Mg5PtZn4 [P4/mmm] by DFT-r2SCAN -> mean Bader basin volume (Mg) 6.1 Å³, mean Bader basin volume (Pt) 29.3 Å³, mean Bader basin volume (Zn) 27.4 Å³
CrB-type vanadium monoboride by DFT-r2SCAN -> mean Bader basin volume (V) 8.9 Å³, mean Bader basin volume (B) 9.0 Å³
AlRu2O6 [P321] by DFT-r2SCAN -> mean Bader basin volume (Al) 3.1 Å³, mean Bader basin volume (Ru) 10.2 Å³, mean Bader basin volume (O) 10.8 Å³
NbVB4 [P6/mmm] by DFT-r2SCAN -> mean Bader basin volume (Nb) 11.2 Å³, mean Bader basin volume (V) 8.1 Å³, mean Bader basin volume (B) 7.9 Å³
RbMnCmWO6 [P21] by r2SCAN+U -> mean Bader basin volume (Rb) 24.1 Å³, mean Bader basin volume (Mn) 12.0 Å³, mean Bader basin volume (Cm) 16.2 Å³, mean Bader basin volume (W) 8.8 Å³, mean Bader basin volume (O) 13.7 Å³
BaTi4Te8 [R-3m] by r2SCAN+rVV10 -> mean Bader basin volume (Ba) 31.2 Å³, mean Bader basin volume (Ti) 11.3 Å³, mean Bader basin volume (Te) 42.4 Å³
NaPdTeO6 [P-31c] by DFT-r2SCAN -> mean Bader basin volume (Na) 8.4 Å³, mean Bader basin volume (Pd) 10.7 Å³, mean Bader basin volume (Te) 8.8 Å³, mean Bader basin volume (O) 14.8 Å³
Mn2NiPtSb2 [R3m] by DFT-r2SCAN -> mean Bader basin volume (Mn) 12.8 Å³, mean Bader basin volume (Ni) 14.8 Å³, mean Bader basin volume (Pt) 23.4 Å³, mean Bader basin volume (Sb) 23.6 Å³
Y4RhSb [P21/m] by DFT-r2SCAN -> mean Bader basin volume (Y) 20.8 Å³, mean Bader basin volume (Rh) 37.6 Å³, mean Bader basin volume (Sb) 43.1 Å³
ZrPd2Pt5 [I4/mmm] by DFT-r2SCAN -> mean Bader basin volume (Zr) 11.1 Å³, mean Bader basin volume (Pd) 14.7 Å³, mean Bader basin volume (Pt) 17.1 Å³
FeCoPt6 [P4/mmm] by DFT-r2SCAN -> mean Bader basin volume (Fe) 9.4 Å³, mean Bader basin volume (Co) 9.8 Å³, mean Bader basin volume (Pt) 16.2 Å³
Sr2InO3Br [P4/nmm] by r2SCAN+rVV10 -> mean Bader basin volume (Sr) 17.6 Å³, mean Bader basin volume (In) 11.7 Å³, mean Bader basin volume (O) 15.4 Å³, mean Bader basin volume (Br) 33.4 Å³
K2MgNpO6 [Fm-3m] by DFT-r2SCAN -> mean Bader basin volume (K) 16.7 Å³, mean Bader basin volume (Mg) 4.8 Å³, mean Bader basin volume (Np) 12.7 Å³, mean Bader basin volume (O) 14.3 Å³
C12H8CuN4O2 [P-1] by r2SCAN+rVV10 -> mean Bader basin volume (Cu) 10.4 Å³, mean Bader basin volume (C) 9.4 Å³, mean Bader basin volume (O) 19.0 Å³, mean Bader basin volume (N) 15.2 Å³, mean Bader basin volume (H) 6.0 Å³
FePd5Pt6 [Cmmm] by DFT-r2SCAN -> mean Bader basin volume (Fe) 9.6 Å³, mean Bader basin volume (Pd) 14.1 Å³, mean Bader basin volume (Pt) 16.5 Å³
Ti3S4 [Cmmm] by DFT-r2SCAN -> mean Bader basin volume (Ti) 9.6 Å³, mean Bader basin volume (S) 22.8 Å³
C3H18N3Na3O9S3 [R-3] by r2SCAN+rVV10 -> mean Bader basin volume (Na) 8.6 Å³, mean Bader basin volume (C) 7.5 Å³, mean Bader basin volume (O) 19.9 Å³, mean Bader basin volume (N) 13.9 Å³, mean Bader basin volume (H) 2.2 Å³, mean Bader basin volume (S) 31.4 Å³
LiSrAs [Pnma] by DFT-r2SCAN -> mean Bader basin volume (Li) 3.9 Å³, mean Bader basin volume (Sr) 20.3 Å³, mean Bader basin volume (As) 45.4 Å³
NiPo [P63/mmc] by DFT-r2SCAN -> mean Bader basin volume (Ni) 13.6 Å³, mean Bader basin volume (Po) 26.8 Å³
KTl3Sb2Se6 [C2/m] by r2SCAN+rVV10 -> mean Bader basin volume (K) 20.8 Å³, mean Bader basin volume (Tl) 27.9 Å³, mean Bader basin volume (Sb) 23.4 Å³, mean Bader basin volume (Se) 31.5 Å³
Pd3SnSb2 [P21/m] by DFT-r2SCAN -> mean Bader basin volume (Pd) 18.8 Å³, mean Bader basin volume (Sn) 21.2 Å³, mean Bader basin volume (Sb) 22.3 Å³
Pd5Ag [Pmmn] by DFT-r2SCAN -> mean Bader basin volume (Pd) 15.4 Å³, mean Bader basin volume (Ag) 14.8 Å³
Y3NbO7 [C2221] by DFT-r2SCAN -> mean Bader basin volume (Y) 12.5 Å³, mean Bader basin volume (Nb) 8.8 Å³, mean Bader basin volume (O) 14.3 Å³
Cr5P3 [I4/mcm] by DFT-r2SCAN -> mean Bader basin volume (Cr) 9.9 Å³, mean Bader basin volume (P) 15.6 Å³
Zr2AuGa2 [P4/mbm] by DFT-r2SCAN -> mean Bader basin volume (Zr) 15.7 Å³, mean Bader basin volume (Au) 25.4 Å³, mean Bader basin volume (Ga) 17.6 Å³
Na2MgRh2O6 [C2/m] by DFT-r2SCAN -> mean Bader basin volume (Na) 8.0 Å³, mean Bader basin volume (Mg) 4.5 Å³, mean Bader basin volume (Rh) 11.1 Å³, mean Bader basin volume (O) 13.9 Å³
Sr2Au2Al [C2/c] by DFT-r2SCAN -> mean Bader basin volume (Sr) 20.8 Å³, mean Bader basin volume (Au) 35.1 Å³, mean Bader basin volume (Al) 20.3 Å³
CuAuGa [Ama2] by DFT-r2SCAN -> mean Bader basin volume (Cu) 12.0 Å³, mean Bader basin volume (Au) 19.5 Å³, mean Bader basin volume (Ga) 12.9 Å³
Ti2Te3 [R-3] by r2SCAN+rVV10 -> mean Bader basin volume (Ti) 11.5 Å³, mean Bader basin volume (Te) 34.2 Å³
Nd2CuO4 [Cmce] by r2SCAN+U -> mean Bader basin volume (Nd) 16.4 Å³, mean Bader basin volume (Cu) 8.2 Å³, mean Bader basin volume (O) 12.7 Å³
V7Mo3Cr2 [I4/mmm] by DFT-r2SCAN -> mean Bader basin volume (V) 11.5 Å³, mean Bader basin volume (Mo) 18.5 Å³, mean Bader basin volume (Cr) 13.8 Å³
BiIrI6 [C2] by r2SCAN+rVV10 -> mean Bader basin volume (Bi) 24.6 Å³, mean Bader basin volume (Ir) 18.6 Å³, mean Bader basin volume (I) 44.2 Å³